First-principles data

Within r2SCAN+rVV10, HfBeZn [#194] is found to have a formation enthalpy of -0.2 eV per atom.
Within GGA-PBE, EuRu2P2 [#139] is found to have a formation enthalpy of -1.0 eV per atom.
Within r²SCAN, SrCa(CO3)2 [#14] is found to have a formation enthalpy of -2.4 eV per atom.
TlPaF6 [#166] was studied in HSE06, where its formation enthalpy equals -3.5 eV per atom.